Formula	Space group	Case	Functional	Remark	Result	lab value
2H-AgAlO2	-	-	GW (G0W0 from PBEsol)	-	calculated band gap 2.8 eV	AgAlO2 (orthorhombic β, Pna21): band gap = 2.95 eV
HfTa2Si6	C222	-	PET-OMat-S (machine-learned potential)	-	enthalpy of formation -0.5 eV/atom	-
K2Te	P63/mmc	-	LDA	-	density 3.353 g/cm³; mean nearest-neighbour distance 3.403 Å; length of lattice vector a 5.666 Å; lattice parameter c 7.331 Å; ⟨dNN⟩ (Te site, 3-fold coordination) 3.271 Å	K2Te (fluorite, Fm-3m): density = 2.52 g/cm³ (pycnometric)
PtNi3Ge4	#6	-	RPBE	-	DOS near EF (about ±0.2 eV) 0.327 states/eV per atom	-
Y2ScInN4	#160	-	PBEsol	-	enthalpy of formation -1.4 eV/atom	-
Hf3S4Se2	-	isolated sheet, uniaxial ΔL/L0 = +1% along the in-plane direction orthogonal to a shortest lattice vector	PBE	-	in-plane transverse strain -0.178 %	-
Pb2BiNbO6	Pmm2	at 2 GPa	HSE06@PBE	-	calculated smallest valence-to-conduction band gap at the same k-point 2.327 eV	-
Al2ScTaO7	#65	-	MACE-MPA-0 (machine-learned potential)	-	lowest optical phonon frequency at Γ (imaginary shown as negative) -313.6 1/cm	-
GaAlAsP	Cm	+3% uniaxial strain along [100]	r2SCAN	-	maximum first-shell bond length around gallium 2.464 Å; average transverse strain -0.663 %	-
SI	#41	-	rev-vdW-DF2	-	calculated band gap 0.9 eV	-
HfSiC2	#186	+1.5% (10-10) biaxial strain, out-of-plane dimension fixed	SevenNet-0 (machine-learned potential)	-	E_strain 7.401 meV atom⁻¹; avg. in-plane stress (+ = tension) 5.993 GPa	-
NbTiAlC	#186	-	PBE	doubtful: it includes the strain energy of another functional's geometry	relative energy vs. P-3m1 ordering -22.45 meV atom⁻¹	-